With DFT (PBEsol), we obtain for Y<sub>2</sub>MgGeO<sub>6</sub> (space group R-3, rhombohedral) an effective mass of electrons of 0.52 m₀.
With r2SCAN+D3(BJ), we obtain for AuRb<sub>2</sub>CsF<sub>4</sub> (space group Imm2, orthorhombic) an effective mass of electrons of 0.82 m₀.
With DFT (PBEsol), we obtain for PbB2S4 (space group I422) (remark: doubtful) an effective mass of electrons of 0.80 m₀.
With EV93, we obtain for BeCsCl<sub>3</sub> (space group Cmc2<sub>1</sub>, orthorhombic) an effective mass of electrons of 0.48 m₀.
Calculations on AlTlHgSeTe<sub>3</sub> (space group P1, triclinic) with DFT (PBEsol) (remark: doubtful: the gap is so narrow that the bands may be inverted) yield an effective mass of electrons of 0.16 m₀.
Calculations on ZnMg<sub>5</sub>S<sub>2</sub>Te<sub>4</sub> (space group P3m1, trigonal) with AM05 yield an effective mass of electrons of 0.21 m₀.
Calculations on Mg<sub>3</sub>Hg<sub>2</sub>S<sub>4</sub>Se (space group R3m, rhombohedral) with mBEEF yield an effective mass of electrons of 0.17 m₀.
With optPBE-vdW, we obtain for ZrMg<sub>2</sub>S<sub>2</sub>O<sub>2</sub> (space group Cm, monoclinic) (remark: doubtful) an effective mass of electrons of 1.61 m₀.
Calculations on PNO<sub>2</sub>Br<sub>6</sub> (space group C2/m, monoclinic) with HSE06+D3(BJ) (remark: doubtful) yield an effective mass of electrons of 1.22 m₀.
Calculations on ZnCd<sub>3</sub>STe<sub>3</sub> (space group Amm2, orthorhombic) with hybrid DFT (HSE06) yield an effective mass of electrons of 0.13 m₀.
Calculations on SnZnCuAgTe<sub>4</sub> (space group I-4, tetragonal) with hybrid DFT (HSE06) yield an effective mass of electrons of 0.06 m₀.
Calculations on Al<sub>2</sub>Zn<sub>3</sub>O<sub>6</sub> (space group R3m, rhombohedral) with r2SCAN+rVV10 yield an effective mass of electrons of 0.33 m₀.
Calculations on PbSbO<sub>2</sub>F (space group P2<sub>1</sub>/m, monoclinic) with rVV10 (remark: doubtful) yield an effective mass of electrons of 0.88 m₀.
With HISS, we obtain for AuAgY<sub>2</sub>S<sub>4</sub> (space group Pm, monoclinic) an effective mass of electrons of 0.37 m₀.
With DFT (PBEsol), we obtain for LaFrS<sub>2</sub> (space group P6<sub>3</sub>/mmc, hexagonal) an effective mass of electrons of 0.57 m₀.
With PBEsol+D3, we obtain for Cd<sub>2</sub>Mg<sub>2</sub>SSe<sub>2</sub>Te (space group Amm2, orthorhombic) an effective mass of electrons of 0.14 m₀.
With SCAN, we obtain for SnFeMnTa (space group F-43m, cubic) an effective mass of electrons of 4.98 m₀.
With PBEsol+D3(BJ), we obtain for SnSrSO<sub>6</sub> (space group P312, trigonal) an effective mass of electrons of 0.43 m₀.
With DFT (r2SCAN), we obtain for Rb2HfF4Cl2 (space group C2/m) (remark: doubtful: two programs disagree under PBEsol) an effective mass of electrons of 3.92 m₀.
With DFT (PBEsol), we obtain for CuAuK<sub>2</sub>S<sub>2</sub> (space group C2/m, monoclinic) an effective mass of electrons of 0.32 m₀.
With r2SCAN+rVV10, we obtain for Ta<sub>4</sub>Sr<sub>2</sub>PbBa<sub>5</sub>O<sub>18</sub> (space group P-6, hexagonal) an effective mass of electrons of 2.16 m₀.
Calculations on Li2MgBr2Cl2 (space group Cmmm) with hybrid DFT (HSE06) yield an effective mass of electrons of 0.34 m₀.
Calculations on CsK$_2$RbAu$_2$P$_2$ (space group #6) with hybrid DFT (HSE06) yield an effective mass of electrons of 0.41 m₀.
With HISS+SOC, we obtain for Hg<sub>2</sub>Ge<sub>2</sub>P<sub>3</sub>Sb (space group C2, monoclinic) an effective mass of electrons of 0.06 m₀.
Calculations on AlYTe<sub>3</sub> (space group P2<sub>1</sub>/m, monoclinic) with hybrid DFT (HSE06) yield an effective mass of electrons of 0.40 m₀.
Calculations on Hg<sub>3</sub>MgSe<sub>2</sub>Te<sub>2</sub> (space group Cmm2, orthorhombic) with mBJ yield an effective mass of electrons of 0.09 m₀.
With mBJ, we obtain for Ca<sub>2</sub>SrSe<sub>3</sub> (space group P-3m1, trigonal) an effective mass of electrons of 0.46 m₀.
Calculations on AgSr<sub>2</sub>As (space group R-3m, rhombohedral) with mBJ yield an effective mass of electrons of 0.30 m₀.
With DFT (PBEsol), we obtain for LuLa<sub>3</sub>N<sub>2</sub>Se<sub>2</sub>F<sub>2</sub> (space group Cm, monoclinic) an effective mass of electrons of 0.58 m₀.
With DFT (PBEsol), we obtain for Al<sub>6</sub>GaAs<sub>7</sub> (space group R3m, rhombohedral) (remark: doubtful) an effective mass of electrons of 0.32 m₀.
With rVV10, we obtain for Al<sub>2</sub>Ge<sub>4</sub>O<sub>11</sub> (space group P-1, triclinic) an effective mass of electrons of 0.41 m₀.
Calculations on TiSiO<sub>4</sub> (space group I-4, tetragonal) with MS-B86bl (remark: doubtful) yield an effective mass of electrons of 3.80 m₀.